Crystal & System & Functional & Remark & Result \\
\hline
interstitial F in the subsurface of Co/Si-terminated CoSi(100) & 1.3 F/nm², most stable site at depth ≤ 2.15 Å & rev-vdW-DF2 & this method missed its lab check on pure metals; the clean slab may be magnetic & solution energy E_sol of F relative to HF(g) − ½ H₂(g) (E_sol < 0 exothermic) 3.78 eV \\
N-terminated ε-TaN(10-11) with subsurface interstitial O & 1.2 oxygen atoms per nm², in the most stable of the sites lying 2.15 to 4.3 Å under the surface & BEEF-vdW on rescaled rev-vdW-DF2 geometries & the same calculation in rev-vdW-DF2 missed its lab check on pure metals & O absorption energy relative to H₂O(g) − H₂(g) (negative if exothermic) 0.28 eV; energy relative to the adsorbed state O* 2.53 eV \\
TiSi₂(131) (C54 structure) with mixed Si/Ti termination and subsurface interstitial B & axis order a < b < c, 1.4 B·nm⁻², most stable subsurface site within the first 2.15 Å & BEEF-vdW on rescaled rev-vdW-DF2 geometries & the same calculation in rev-vdW-DF2 missed its lab check on pure metals & boron absorption energy (gas reference: BH₃ minus 3/2 H₂, negative for exothermic uptake) -0.98 eV; energy relative to the adsorbed state B* -0.34 eV \\
interstitial N in the subsurface of Si/Ti-terminated TiSi(210) & axes b < c < a, 1.0 N atoms/nm², most stable site 2.15 to 4.3 Å deep & r2SCAN+rVV10 on rescaled rev-vdW-DF2 geometries & the same calculation in rev-vdW-DF2 missed its lab check on pure metals & nitrogen absorption energy (gas reference: NH₃ minus 3/2 H₂, negative for exothermic uptake) 1.02 eV; energy relative to the adsorbed state N* 1.31 eV \\
P absorbed interstitially below the stepped Rh(211) surface & 1.4 phosphorus atoms per nm², in the most stable of the sites lying 2.15 to 4.3 Å under the surface & rev-vdW-DF2 & this method missed its lab check on pure metals; a host atom moved far off its site; metastable, as a structure with a displaced host atom lies lower & phosphorus absorption energy (gas reference: PH₃ minus 3/2 H₂, negative for exothermic uptake) 0.41 eV; energy relative to the adsorbed state P* 3.37 eV \\
subsurface B interstitial at the Si-terminated ZrSi₂(021) surface & c < a < b axes, B loading 1.6 atoms/nm², preferred subsurface site, depth 0–2.58 Å & RPBE on rescaled rev-vdW-DF2 geometries & the same calculation in rev-vdW-DF2 missed its lab check on pure metals; metastable, as a structure with a displaced host atom lies lower & boron absorption energy (gas reference: BH₃ minus 3/2 H₂, negative for exothermic uptake) 0.35 eV; energy relative to the adsorbed state B* 0.88 eV \\
B in a subsurface interstitial site below the Si-terminated (011) face of RhSi in the MnP structure & in the b < a < c setting, B surface density 1.3 atoms/nm², most stable site at depth d, 2.15 Å ≤ d ≤ 4.3 Å & rev-vdW-DF2 & this method missed its lab check on pure metals & boron absorption energy (gas reference: BH₃ minus 3/2 H₂, negative for exothermic uptake) 0.15 eV; energy relative to the adsorbed state B* 0.23 eV \\
interstitial B in the subsurface of Ni/Si-terminated NiSi(010) & axis convention b < a < c, θ(B) = 1.7 nm⁻², preferred site 0–2.15 Å deep & BEEF-vdW on rescaled rev-vdW-DF2 geometries & the same calculation in rev-vdW-DF2 missed its lab check on pure metals; a host atom moved far off its site; metastable, as a structure with a displaced host atom lies over 1 eV lower & boron absorption energy (gas reference: BH₃ minus 3/2 H₂, negative for exothermic uptake) 0.42 eV; energy relative to the adsorbed state B* 0.69 eV \\